DFT results

| Compound | Symmetry | Functional | Result |
|---|---|---|---|
| Sr₃Al₂Ge₂ | Immm | r²SCAN | r.m.s. amplitude of vibration of germanium parallel to the a axis at 298 K 0.084 Å; root-mean-square displacement of germanium atoms along b at 298 K 0.114 Å; root-mean-square displacement of germanium along the c axis at 298 K 0.098 Å |
| In₄Te₃ | Pnnm | r²SCAN+rVV10 | r.m.s. amplitude of vibration of indium parallel to the a axis at 298 K 0.146 Å; root-mean-square displacement of indium atoms along b at 298 K 0.145 Å; root-mean-square displacement of indium along the c axis at 298 K 0.151 Å; r.m.s. amplitude of vibration of tellurium parallel to the a axis at 298 K 0.132 Å; root-mean-square displacement of tellurium atoms along b at 298 K 0.132 Å; root-mean-square displacement of tellurium along the c axis at 298 K 0.112 Å |
| BaY₂ZnO₅ | Pnma | r²SCAN | r.m.s. amplitude of vibration of zinc parallel to the a axis at 298 K 0.076 Å; root-mean-square displacement of zinc atoms along b at 298 K 0.075 Å; root-mean-square displacement of zinc along the c axis at 298 K 0.065 Å; r.m.s. amplitude of vibration of oxygen parallel to the a axis at 298 K 0.083 Å; root-mean-square displacement of oxygen atoms along b at 298 K 0.086 Å; root-mean-square displacement of oxygen along the c axis at 298 K 0.086 Å |
| Na₃Ca₂BiO₆ | Fddd | r²SCAN | r.m.s. amplitude of vibration of bismuth parallel to the a axis at 298 K 0.063 Å; root-mean-square displacement of bismuth atoms along b at 298 K 0.062 Å; root-mean-square displacement of bismuth along the c axis at 298 K 0.059 Å; r.m.s. amplitude of vibration of oxygen parallel to the a axis at 298 K 0.082 Å; root-mean-square displacement of oxygen atoms along b at 298 K 0.083 Å; root-mean-square displacement of oxygen along the c axis at 298 K 0.081 Å |
| BaZr(BO₃)₂ | R-3c | r²SCAN | root-mean-square displacement of oxygen along the c axis at 298 K 0.127 Å; u_rms,⊥c(O, 298 K) 0.105 Å |
| MnVF₅ | C2/c | r²SCAN+U | r.m.s. amplitude of vibration of fluorine parallel to the a axis at 298 K 0.138 Å; root-mean-square displacement of fluorine atoms along b at 298 K 0.134 Å; root-mean-square displacement of fluorine along the c axis at 298 K 0.148 Å |
| CaMg₃Si₄O₁₂ | C2 | r²SCAN | r.m.s. amplitude of vibration of silicon parallel to the a axis at 298 K 0.060 Å; root-mean-square displacement of silicon atoms along b at 298 K 0.066 Å; root-mean-square displacement of silicon along the c axis at 298 K 0.061 Å; r.m.s. amplitude of vibration of oxygen parallel to the a axis at 298 K 0.077 Å; root-mean-square displacement of oxygen atoms along b at 298 K 0.085 Å; root-mean-square displacement of oxygen along the c axis at 298 K 0.078 Å |
| MnInCr₂O₆ | P1 | r²SCAN+U | r.m.s. amplitude of vibration of chromium parallel to the a axis at 298 K 0.054 Å; root-mean-square displacement of chromium atoms along b at 298 K 0.055 Å; root-mean-square displacement of chromium along the c axis at 298 K 0.056 Å; r.m.s. amplitude of vibration of oxygen parallel to the a axis at 298 K 0.068 Å; root-mean-square displacement of oxygen atoms along b at 298 K 0.067 Å; root-mean-square displacement of oxygen along the c axis at 298 K 0.070 Å |
| KGaH₄ | Pnma | r²SCAN | r.m.s. amplitude of vibration of potassium parallel to the a axis at 298 K 0.173 Å; root-mean-square displacement of potassium atoms along b at 298 K 0.203 Å; root-mean-square displacement of potassium along the c axis at 298 K 0.184 Å; r.m.s. amplitude of vibration of gallium parallel to the a axis at 298 K 0.169 Å; root-mean-square displacement of gallium atoms along b at 298 K 0.172 Å; root-mean-square displacement of gallium along the c axis at 298 K 0.165 Å |
| Ca₂Ga₂O₅ | Ima2 | r²SCAN | r.m.s. amplitude of vibration of oxygen parallel to the a axis at 298 K 0.082 Å; root-mean-square displacement of oxygen atoms along b at 298 K 0.080 Å; root-mean-square displacement of oxygen along the c axis at 298 K 0.090 Å |
| Ca₂Bi₂O₂S₃ | C2/m | r²SCAN | r.m.s. amplitude of vibration of calcium parallel to the a axis at 298 K 0.103 Å; root-mean-square displacement of calcium atoms along b at 298 K 0.092 Å; root-mean-square displacement of calcium along the c axis at 298 K 0.109 Å; r.m.s. amplitude of vibration of bismuth parallel to the a axis at 298 K 0.100 Å; root-mean-square displacement of bismuth atoms along b at 298 K 0.085 Å; root-mean-square displacement of bismuth along the c axis at 298 K 0.092 Å |
| Ga2S3 | Imm2 | r²SCAN | r.m.s. amplitude of vibration of gallium parallel to the a axis at 298 K 0.096 Å; root-mean-square displacement of gallium atoms along b at 298 K 0.100 Å; root-mean-square displacement of gallium along the c axis at 298 K 0.102 Å; r.m.s. amplitude of vibration of sulfur parallel to the a axis at 298 K 0.108 Å; root-mean-square displacement of sulfur atoms along b at 298 K 0.102 Å; root-mean-square displacement of sulfur along the c axis at 298 K 0.098 Å |
| Cd₂UO₅ | C2/c | r²SCAN | r.m.s. amplitude of vibration of cadmium parallel to the a axis at 298 K 0.090 Å; root-mean-square displacement of cadmium atoms along b at 298 K 0.097 Å; root-mean-square displacement of cadmium along the c axis at 298 K 0.130 Å; r.m.s. amplitude of vibration of uranium parallel to the a axis at 298 K 0.076 Å; root-mean-square displacement of uranium atoms along b at 298 K 0.078 Å; root-mean-square displacement of uranium along the c axis at 298 K 0.073 Å |
| CsHoCdTe₃ | Cmcm | r²SCAN+rVV10 | r.m.s. amplitude of vibration of cadmium parallel to the a axis at 298 K 0.127 Å; root-mean-square displacement of cadmium atoms along b at 298 K 0.153 Å; root-mean-square displacement of cadmium along the c axis at 298 K 0.116 Å; r.m.s. amplitude of vibration of tellurium parallel to the a axis at 298 K 0.114 Å; root-mean-square displacement of tellurium atoms along b at 298 K 0.125 Å; root-mean-square displacement of tellurium along the c axis at 298 K 0.113 Å |
| CrSbSe₃ | Pnma | r²SCAN+rVV10 | r.m.s. amplitude of vibration of selenium parallel to the a axis at 298 K 0.109 Å; root-mean-square displacement of selenium atoms along b at 298 K 0.089 Å; root-mean-square displacement of selenium along the c axis at 298 K 0.099 Å |
| Cr5SnSe8 | Cm | r²SCAN | r.m.s. amplitude of vibration of selenium parallel to the a axis at 298 K 0.098 Å; root-mean-square displacement of selenium atoms along b at 298 K 0.092 Å; root-mean-square displacement of selenium along the c axis at 298 K 0.098 Å |
| NaEr(SO4)2 | P21/m | r²SCAN | r.m.s. amplitude of vibration of sodium parallel to the a axis at 298 K 0.142 Å; root-mean-square displacement of sodium atoms along b at 298 K 0.099 Å; root-mean-square displacement of sodium along the c axis at 298 K 0.179 Å; r.m.s. amplitude of vibration of erbium parallel to the a axis at 298 K 0.085 Å; root-mean-square displacement of erbium atoms along b at 298 K 0.077 Å; root-mean-square displacement of erbium along the c axis at 298 K 0.090 Å |
| MgSn₄Te₅ | R-3m | r²SCAN+rVV10 | root-mean-square displacement of magnesium along the c axis at 298 K 0.136 Å; u_rms,⊥c(Mg, 298 K) 0.129 Å; root-mean-square displacement of tin along the c axis at 298 K 0.123 Å; u_rms,⊥c(Sn, 298 K) 0.123 Å; root-mean-square displacement of tellurium along the c axis at 298 K 0.104 Å; u_rms,⊥c(Te, 298 K) 0.101 Å |
| SrSc₂S₄ | Pnma | r²SCAN | r.m.s. amplitude of vibration of strontium parallel to the a axis at 298 K 0.096 Å; root-mean-square displacement of strontium atoms along b at 298 K 0.083 Å; root-mean-square displacement of strontium along the c axis at 298 K 0.095 Å; r.m.s. amplitude of vibration of scandium parallel to the a axis at 298 K 0.087 Å; root-mean-square displacement of scandium atoms along b at 298 K 0.083 Å; root-mean-square displacement of scandium along the c axis at 298 K 0.083 Å |
| Bi₂Nb₃S₆ | P6₃/mcm | r²SCAN | root-mean-square displacement of bismuth along the c axis at 298 K 0.099 Å; u_rms,⊥c(Bi, 298 K) 0.120 Å; root-mean-square displacement of niobium along the c axis at 298 K 0.071 Å; u_rms,⊥c(Nb, 298 K) 0.069 Å; root-mean-square displacement of sulfur along the c axis at 298 K 0.077 Å; u_rms,⊥c(S, 298 K) 0.079 Å |
| Cr₂S₃ | P2₁/m | r²SCAN | r.m.s. amplitude of vibration of chromium parallel to the a axis at 298 K 0.079 Å; root-mean-square displacement of chromium atoms along b at 298 K 0.071 Å; root-mean-square displacement of chromium along the c axis at 298 K 0.078 Å; r.m.s. amplitude of vibration of sulfur parallel to the a axis at 298 K 0.078 Å; root-mean-square displacement of sulfur atoms along b at 298 K 0.075 Å; root-mean-square displacement of sulfur along the c axis at 298 K 0.081 Å |
| SrMoSiO5 | C2/c | r²SCAN+U | r.m.s. amplitude of vibration of silicon parallel to the a axis at 298 K 0.059 Å; root-mean-square displacement of silicon atoms along b at 298 K 0.060 Å; root-mean-square displacement of silicon along the c axis at 298 K 0.069 Å; r.m.s. amplitude of vibration of oxygen parallel to the a axis at 298 K 0.084 Å; root-mean-square displacement of oxygen atoms along b at 298 K 0.080 Å; root-mean-square displacement of oxygen along the c axis at 298 K 0.089 Å |
| Pb(OH)Cl | Pnma | r²SCAN | r.m.s. amplitude of vibration of hydrogen parallel to the a axis at 298 K 0.218 Å; root-mean-square displacement of hydrogen atoms along b at 298 K 0.307 Å; root-mean-square displacement of hydrogen along the c axis at 298 K 0.183 Å; r.m.s. amplitude of vibration of chlorine parallel to the a axis at 298 K 0.145 Å; root-mean-square displacement of chlorine atoms along b at 298 K 0.159 Å; root-mean-square displacement of chlorine along the c axis at 298 K 0.159 Å |
| ordered Rb₀.₅K₀.₅NaS | P4mm | r²SCAN+rVV10 | root-mean-square displacement of rubidium along the c axis at 298 K 0.137 Å; u_rms,⊥c(Rb, 298 K) 0.144 Å; root-mean-square displacement of potassium along the c axis at 298 K 0.151 Å; u_rms,⊥c(K, 298 K) 0.170 Å; root-mean-square displacement of sodium along the c axis at 298 K 0.140 Å; u_rms,⊥c(Na, 298 K) 0.127 Å |
| La₂ZnO₄ | Pnma | r²SCAN | r.m.s. amplitude of vibration of lanthanum parallel to the a axis at 298 K 0.073 Å; root-mean-square displacement of lanthanum atoms along b at 298 K 0.070 Å; root-mean-square displacement of lanthanum along the c axis at 298 K 0.085 Å; r.m.s. amplitude of vibration of zinc parallel to the a axis at 298 K 0.090 Å; root-mean-square displacement of zinc atoms along b at 298 K 0.114 Å; root-mean-square displacement of zinc along the c axis at 298 K 0.080 Å |
| SrGeOS2 | P212121 | r²SCAN | r.m.s. amplitude of vibration of oxygen parallel to the a axis at 298 K 0.110 Å; root-mean-square displacement of oxygen atoms along b at 298 K 0.105 Å; root-mean-square displacement of oxygen along the c axis at 298 K 0.124 Å; r.m.s. amplitude of vibration of sulfur parallel to the a axis at 298 K 0.133 Å; root-mean-square displacement of sulfur atoms along b at 298 K 0.117 Å; root-mean-square displacement of sulfur along the c axis at 298 K 0.129 Å |
| In₂SnO₅ | Cmcm | r²SCAN | r.m.s. amplitude of vibration of oxygen parallel to the a axis at 298 K 0.109 Å; root-mean-square displacement of oxygen atoms along b at 298 K 0.078 Å; root-mean-square displacement of oxygen along the c axis at 298 K 0.077 Å |
| Sr₂Zn₂O₂TeS | P3m1 | r²SCAN | root-mean-square displacement of strontium along the c axis at 298 K 0.111 Å; u_rms,⊥c(Sr, 298 K) 0.091 Å; root-mean-square displacement of zinc along the c axis at 298 K 0.097 Å; u_rms,⊥c(Zn, 298 K) 0.114 Å; root-mean-square displacement of oxygen along the c axis at 298 K 0.097 Å; u_rms,⊥c(O, 298 K) 0.101 Å |
| Tl2SnAs2S6 | P-3 | r²SCAN+rVV10 | root-mean-square displacement of thallium along the c axis at 298 K 0.146 Å; u_rms,⊥c(Tl, 298 K) 0.221 Å; root-mean-square displacement of tin along the c axis at 298 K 0.134 Å; u_rms,⊥c(Sn, 298 K) 0.098 Å; root-mean-square displacement of arsenic along the c axis at 298 K 0.119 Å; u_rms,⊥c(As, 298 K) 0.123 Å |
| La₄NS₃Cl₃ | P6₃mc | r²SCAN | root-mean-square displacement of lanthanum along the c axis at 298 K 0.099 Å; u_rms,⊥c(La, 298 K) 0.106 Å; root-mean-square displacement of nitrogen along the c axis at 298 K 0.093 Å; u_rms,⊥c(N, 298 K) 0.091 Å; root-mean-square displacement of sulfur along the c axis at 298 K 0.104 Å; u_rms,⊥c(S, 298 K) 0.115 Å |
| K₃O(NO₂) | I4cm | r²SCAN | root-mean-square displacement of potassium along the c axis at 298 K 0.167 Å; u_rms,⊥c(K, 298 K) 0.161 Å; root-mean-square displacement of nitrogen along the c axis at 298 K 0.156 Å; u_rms,⊥c(N, 298 K) 0.195 Å; root-mean-square displacement of oxygen along the c axis at 298 K 0.192 Å; u_rms,⊥c(O, 298 K) 0.164 Å |
| orthorhombic perovskite SmScO₃ | - | r²SCAN | r.m.s. amplitude of vibration of samarium parallel to the a axis at 298 K 0.064 Å; root-mean-square displacement of samarium atoms along b at 298 K 0.074 Å; root-mean-square displacement of samarium along the c axis at 298 K 0.070 Å; r.m.s. amplitude of vibration of scandium parallel to the a axis at 298 K 0.061 Å; root-mean-square displacement of scandium atoms along b at 298 K 0.062 Å; root-mean-square displacement of scandium along the c axis at 298 K 0.062 Å |